the reaction AlH(CH3)2* → Al(CH3)2* + H* on Al-terminated RuAl(100) precovered with 1.9 chd per nm², 1.61 nm² cell, chd: 1,3-cyclohexadiene; harmonic transition-state theory on RPBE//rev-vdW-DF2 (remark: the program warned about an electronic state); log10(k_1/s⁻¹), forward step, T = 200 °C 4.6; log10(k_1/s⁻¹), forward step, T = 300 °C 6.2; log10(k_1/s⁻¹), forward step, T = 400 °C 7.4; 300 °C reverse rate constant per site at unit coverages, log10(k/s⁻¹) 12.8; decadic logarithm of the reactive sticking coefficient at 300 °C in the absence of blocking by the layer -4.2
reaction Al(CH3)3F* + ZrF3* → Al(CH3)2F* + Zr(CH3)F3* on Al-terminated D023-ZrAl3(110); harmonic transition-state theory on optB88-vdW//rev-vdW-DF2 (remark: the same calculation in rev-vdW-DF2 missed its lab check on barriers; the saddle is only one stage's, and another may be higher; DFT didn't follow the whole path); log10 of the forward rate constant in site⁻¹ s⁻¹ at 200 °C and unit coverages 9.3; log10 of the forward rate constant in site⁻¹ s⁻¹ at 300 °C and unit coverages 10.0; log10 of the forward rate constant in site⁻¹ s⁻¹ at 400 °C and unit coverages 10.5; 300 °C reverse rate constant per site at unit coverages, log10(k/s⁻¹) 3.0
reaction Ru(EtCp)2* → Ru(EtCp)* + (EtCp)* on Ru(0001) precovered with 7.5 CO per nm², slab cell with a surface area of 1.59 nm²; harmonic transition-state theory on RPBE//rev-vdW-DF2 (remark: DFT didn't follow the whole path; may be too fast, as any rise to the separated fragments isn't counted; the reactant is unbound in this method, so this means little); log10(k_1/s⁻¹), forward step, T = 200 °C -3.2; log10(k_1/s⁻¹), forward step, T = 300 °C -0.4; log10(k_1/s⁻¹), forward step, T = 400 °C 1.5
the reaction Ir(Me-amd)(CO)2* → Ir(Me-amd)(CO)* + CO* on Ir(111) precovered with 5.6 NH per nm², 1.61 nm² cell, Me-amd: N,N'-dimethylacetamidinate; harmonic transition-state theory on RPBE//rev-vdW-DF2 (remark: the layer has a lower arrangement that the search missed; the saddle has no imaginary mode on a rigid slab; the layer rearranges into a higher form than its reference, and a lower one may exist; the search may have missed a lower arrangement of the layer; may be too fast, as any rise to the separated fragments isn't counted; the reactant is unbound in this method, so this means little); log10(k_1/s⁻¹), forward step, T = 200 °C 7.5; log10(k_1/s⁻¹), forward step, T = 300 °C 8.4; log10(k_1/s⁻¹), forward step, T = 400 °C 9.1
H abstraction from adsorbed BHOC(CH3)(CHC(CH3)(O)), giving BOC(CH3)(CHC(CH3)(O))* + H*, on Rh(100); harmonic transition-state theory on rev-vdW-DF2 (remark: this method missed its lab check on barriers; a bond is so stretched that an adsorbate may be little more than its pieces); log10(k_1/s⁻¹), forward step, T = 200 °C 13.0; log10(k_1/s⁻¹), forward step, T = 300 °C 13.1; log10(k_1/s⁻¹), forward step, T = 400 °C 13.1
the reaction SiHCl3* → SiCl3* + H* on Si-terminated tetragonal WSi2(112) precovered with 6.4 Br per nm², 1.24 nm² cell; harmonic transition-state theory on optB88-vdW//rev-vdW-DF2 (remark: the same calculation in rev-vdW-DF2 missed its lab check on clean surfaces' barriers; the surface itself rearranges; the layer has a lower arrangement that the search missed; the barrier may be too high, as the path starts above the reactants' lowest state; the layer rearranges into a higher form than its reference, and a lower one may exist; may be too fast, as any rise to the separated fragments isn't counted); log10(k_1/s⁻¹), forward step, T = 200 °C -4.4; log10(k_1/s⁻¹), forward step, T = 300 °C -1.5; log10(k_1/s⁻¹), forward step, T = 400 °C 0.5
dissociation of adsorbed CHCHCCH into adsorbed C2H2 and CHC on the Al-terminated NiAl(100) surface; harmonic transition-state theory on r2SCAN+rVV10//rev-vdW-DF2 (remark: the same calculation in rev-vdW-DF2 missed its lab check on barriers); log10(k_1/s⁻¹), forward step, T = 200 °C -3.5; log10(k_1/s⁻¹), forward step, T = 300 °C -0.5; log10(k_1/s⁻¹), forward step, T = 400 °C 1.6; 300 °C reverse rate constant per site at unit coverages, log10(k/s⁻¹) 0.1
the reaction Cu(P(CH3)3)(acac)* → Cu(CH3C(O)CHC(CH2)O)(P(CH3)3)* + H* on Cu(111), acac: acetylacetonate; harmonic transition-state theory on r2SCAN+rVV10//rev-vdW-DF2 (remark: the same calculation in rev-vdW-DF2 missed its lab check on barriers); log10(k_1/s⁻¹), forward step, T = 200 °C 4.2; log10(k_1/s⁻¹), forward step, T = 300 °C 5.6; log10(k_1/s⁻¹), forward step, T = 400 °C 6.6; 300 °C reverse rate constant per site at unit coverages, log10(k/s⁻¹) 6.0; log10 of the reactive sticking coefficient at 300 °C 0.0
reaction Ni(dmap)2* → Ni(dmap)* + dmap* on Ni/Si-terminated NiSi(111), dmap: 1-dimethylamino-2-propoxide; harmonic transition-state theory on rev-vdW-DF2 (remark: this method missed its lab check on barriers); log10(k_1/s⁻¹), forward step, T = 200 °C 9.6; log10(k_1/s⁻¹), forward step, T = 300 °C 10.1; log10(k_1/s⁻¹), forward step, T = 400 °C 10.5; 300 °C reverse rate constant per site at unit coverages, log10(k/s⁻¹) 1.7
reaction Pt(CH2CHCH2)2* → Pt(CH2CHCH2)* + CH2CHCH2* on Si-terminated PtSi(011) (axes b < a < c) precovered with 15.8 Si per nm², slab cell with a surface area of 1.58 nm²; harmonic transition-state theory on rev-vdW-DF2 (remark: this method missed its lab check on clean surfaces' barriers; the surface itself rearranges; the barrier may be far too high, as the path may not begin at the reactant's lowest pose; the search may have missed a lower arrangement of the layer; may be too fast, as any rise to the separated fragments isn't counted); log10(k_1/s⁻¹), forward step, T = 200 °C 5.0; log10(k_1/s⁻¹), forward step, T = 300 °C 6.3; log10(k_1/s⁻¹), forward step, T = 400 °C 7.1
reaction HfCp2(NH)Cl2* → HfCp2Cl2* + NH* on Hf/N-terminated HfN(100); harmonic transition-state theory on r2SCAN+rVV10//rev-vdW-DF2 (remark: the same calculation in rev-vdW-DF2 missed its lab check on barriers; only an estimate, as no saddle converged); log10(k_1/s⁻¹), forward step, T = 200 °C -16.3; log10(k_1/s⁻¹), forward step, T = 300 °C -11.1; log10(k_1/s⁻¹), forward step, T = 400 °C -7.4; 300 °C reverse rate constant per site at unit coverages, log10(k/s⁻¹) 0.1
the reaction Al(CH3CH(CH2)CH3)2* → Al(CH3CH(CH2)CH3)* + CH3CH(CH2)CH3* on Al/Cu-terminated η2-CuAl(001) (axes b < c < a); harmonic transition-state theory on RPBE//rev-vdW-DF2; log10(k_1/s⁻¹), forward step, T = 200 °C 11.1; log10(k_1/s⁻¹), forward step, T = 300 °C 11.4; log10(k_1/s⁻¹), forward step, T = 400 °C 11.7; 300 °C reverse rate constant per site at unit coverages, log10(k/s⁻¹) 6.2
the reaction Ni(cyclo[C(CHCH3)CHCHCHCH])(EtCp)* → Ni(EtCp)* + cyclo[C(CHCH3)CHCHCHCH]* on Ni-terminated δ-Ni2Si(100) (axes b < a < c); harmonic transition-state theory on rev-vdW-DF2 (remark: this method missed its lab check on barriers; an adsorbate's ring lies on the surface, and has nearly left its metal; the saddle has no imaginary mode on a rigid slab; the barrier may be too low, as DFT didn't follow the whole path); log10(k_1/s⁻¹), forward step, T = 200 °C 7.1; log10(k_1/s⁻¹), forward step, T = 300 °C 8.1; log10(k_1/s⁻¹), forward step, T = 400 °C 8.8
reaction MoCp(CO)2(NO)* + H* → Mo(CO)2(NO)* + CpH* on Mo(321) precovered with 10.8 H per nm², slab cell with a surface area of 1.67 nm²; harmonic transition-state theory on rev-vdW-DF2 (remark: this method missed its lab check on clean surfaces' barriers; an adsorbed state may be short-lived; the layer rearranges into a higher form than its reference, and a lower one may exist; only an estimate, as no saddle converged; may be too fast, as any rise to the separated fragments isn't counted; further bonds break past the saddle); log10 of the forward rate constant in site⁻¹ s⁻¹ at 200 °C and unit coverages -13.9; log10 of the forward rate constant in site⁻¹ s⁻¹ at 300 °C and unit coverages -8.8; log10 of the forward rate constant in site⁻¹ s⁻¹ at 400 °C and unit coverages -5.3
elementary step H2O(ads) + I(ads) → HI(ads) + OH(ads) on θ-CuAl2(101) (Al/Cu termination); harmonic transition-state theory on RPBE//rev-vdW-DF2; log10 of the forward rate constant in site⁻¹ s⁻¹ at 200 °C and unit coverages 4.8; log10 of the forward rate constant in site⁻¹ s⁻¹ at 300 °C and unit coverages 6.1; log10 of the forward rate constant in site⁻¹ s⁻¹ at 400 °C and unit coverages 7.0; 300 °C reverse rate constant per site at unit coverages, log10(k/s⁻¹) 11.6
reaction Ni(acac)* → Ni* + acac* on Si-terminated NiSi2(111), acac: acetylacetonate; harmonic transition-state theory on r2SCAN+rVV10//rev-vdW-DF2 (remark: the same calculation in rev-vdW-DF2 missed its lab check on barriers); log10(k_1/s⁻¹), forward step, T = 200 °C 10.3; log10(k_1/s⁻¹), forward step, T = 300 °C 10.8; log10(k_1/s⁻¹), forward step, T = 400 °C 11.2; 300 °C reverse rate constant per site at unit coverages, log10(k/s⁻¹) 10.8
elementary step IrCl(CO)3* → Ir(CO)3* + Cl* on IrAl(110) (Al/Ir termination, C2H5 precoverage 3.9 nm⁻²), slab cell with a surface area of 1.02 nm²; harmonic transition-state theory on r2SCAN+rVV10//rev-vdW-DF2 (remark: the same calculation in rev-vdW-DF2 missed its lab check on clean surfaces' barriers; the saddle has no imaginary mode on a rigid slab; may be too fast, as any rise to the separated fragments isn't counted); log10(k_1/s⁻¹), forward step, T = 200 °C 8.7; log10(k_1/s⁻¹), forward step, T = 300 °C 9.4; log10(k_1/s⁻¹), forward step, T = 400 °C 9.8
reaction Ni(Me-amd)* + H* → Ni* + HMe-amd* on Al-terminated Ni2Al3(10-11), HMe-amd: N,N'-dimethylacetamidine, Me-amd: N,N'-dimethylacetamidinate; harmonic transition-state theory on RPBE//rev-vdW-DF2; log10 of the forward rate constant in site⁻¹ s⁻¹ at 200 °C and unit coverages -8.8; log10 of the forward rate constant in site⁻¹ s⁻¹ at 300 °C and unit coverages -5.3; log10 of the forward rate constant in site⁻¹ s⁻¹ at 400 °C and unit coverages -2.7; 300 °C reverse rate constant per site at unit coverages, log10(k/s⁻¹) 1.1
AlH(CH3)2* dissociation to Al(CH3)2* + H* on the (110) face of Al-terminated Al3Ta carrying 8.6 CH3O per nm², slab cell with a surface area of 1.4 nm²; harmonic transition-state theory on rev-vdW-DF2 (remark: this method missed its lab check on clean surfaces' barriers; the surface itself rearranges; the layer rearranges into a higher form than its reference, and a lower one may exist; an adsorbed state may be short-lived; the layer has a lower arrangement that the search missed; the barrier may be too low, as DFT didn't follow the whole path); log10(k_1/s⁻¹), forward step, T = 200 °C 6.7; log10(k_1/s⁻¹), forward step, T = 300 °C 7.7; log10(k_1/s⁻¹), forward step, T = 400 °C 8.4
breakup of the adsorbed titanium complex Ti(cyclo[CCHCHCHCH])Cl3 into surface-bound TiCl3 and cyclo[CCHCHCHCH] fragments on Ti5Si3(0001) terminated by silicon and titanium; harmonic transition-state theory on r2SCAN+rVV10//rev-vdW-DF2 (remark: the same calculation in rev-vdW-DF2 missed its lab check on barriers; a bond is so stretched that an adsorbate may be little more than its pieces; run without spin, with rev-vdW-DF2's change with spin added; the program warned about an electronic state); log10(k_1/s⁻¹), forward step, T = 200 °C 8.5; log10(k_1/s⁻¹), forward step, T = 300 °C 9.3; log10(k_1/s⁻¹), forward step, T = 400 °C 9.8
Al(C2H5)2* + Ti(CH3)Cl3* -> Al(C2H5)2Cl* + Ti(CH3)Cl2* on Al-terminated Al3Ti (110); harmonic transition-state theory on optB88-vdW//rev-vdW-DF2 (remark: the same calculation in rev-vdW-DF2 missed its lab check on barriers; further bonds break past the saddle); log10 of the forward rate constant in site⁻¹ s⁻¹ at 200 °C and unit coverages 7.0; log10 of the forward rate constant in site⁻¹ s⁻¹ at 300 °C and unit coverages 8.0; log10 of the forward rate constant in site⁻¹ s⁻¹ at 400 °C and unit coverages 8.7; 300 °C reverse rate constant per site at unit coverages, log10(k/s⁻¹) 10.6
the reaction Co(CO)3(NO)* → Co(CO)2(NO)* + CO* on Si-terminated CoSi2(111) precovered with 8.1 Cl per nm², 1.12 nm² cell; harmonic transition-state theory on r2SCAN+rVV10//rev-vdW-DF2 (remark: the same calculation in rev-vdW-DF2 missed its lab check on clean surfaces' barriers; the surface itself rearranges; may be too fast, as any rise to the separated fragments isn't counted); log10(k_1/s⁻¹), forward step, T = 200 °C -3.4; log10(k_1/s⁻¹), forward step, T = 300 °C -0.3; log10(k_1/s⁻¹), forward step, T = 400 °C 1.9; decadic logarithm of the reactive sticking coefficient at 300 °C in the absence of blocking by the layer -14.3
formation of Si* and Me-amd* from SiN(C(CH3)(NCH3))(CH3)* on the (0001) facet of Co, Me-amd: N,N'-dimethylacetamidinate; harmonic transition-state theory on optB88-vdW//rev-vdW-DF2 (remark: the same calculation in rev-vdW-DF2 missed its lab check on barriers); log10(k_1/s⁻¹), forward step, T = 200 °C 10.2; log10(k_1/s⁻¹), forward step, T = 300 °C 10.6; log10(k_1/s⁻¹), forward step, T = 400 °C 10.9; 300 °C reverse rate constant per site at unit coverages, log10(k/s⁻¹) 10.6
Ni(tmeda)Cl2* + Si* → Ni(tmeda)Cl* + SiCl* on Ni(111), tmeda: tetramethylethylenediamine; harmonic transition-state theory on RPBE//rev-vdW-DF2 (remark: the path may rise further; only an estimate, as no saddle converged); log10 of the forward rate constant in site⁻¹ s⁻¹ at 200 °C and unit coverages 11.8; log10 of the forward rate constant in site⁻¹ s⁻¹ at 300 °C and unit coverages 11.9; log10 of the forward rate constant in site⁻¹ s⁻¹ at 400 °C and unit coverages 12.0; 300 °C reverse rate constant per site at unit coverages, log10(k/s⁻¹) 0.0
reaction RuCl2(CO)3* → RuCl2(CO)2* + CO* on Ru/Si-terminated CsCl-type RuSi(110) precovered with 4.1 I per nm², slab cell with a surface area of 0.97 nm²; harmonic transition-state theory on r2SCAN+rVV10//rev-vdW-DF2 (remark: the same calculation in rev-vdW-DF2 missed its lab check on clean surfaces' barriers; may be too fast, as any rise to the separated fragments isn't counted); log10(k_1/s⁻¹), forward step, T = 200 °C -7.5; log10(k_1/s⁻¹), forward step, T = 300 °C -4.4; log10(k_1/s⁻¹), forward step, T = 400 °C -2.1; decadic logarithm of the reactive sticking coefficient at 300 °C in the absence of blocking by the layer -5.7
the reaction Si3H8* → SiH3SiH2SiH2* + H* on Si-terminated Mo3Si(110) precovered with 17.0 O per nm², 1.35 nm² cell; harmonic transition-state theory on RPBE//rev-vdW-DF2 (remark: the surface itself rearranges; the layer rearranges into a lower form than its reference; an adsorbed state may be short-lived; it may split as it lands; the layer has a lower arrangement that the search missed; counts from the reactant's rearranged layer; the top may be too high, as its layer is in a higher form than the reactant's; the search may have missed a lower arrangement of the layer; may include a further rebuilding of the surface; a lower path, on which other bonds change too, may exist; the reactant is unbound in this method, so this means little); log10(k_1/s⁻¹), forward step, T = 200 °C -2.0; log10(k_1/s⁻¹), forward step, T = 300 °C 0.5; log10(k_1/s⁻¹), forward step, T = 400 °C 2.3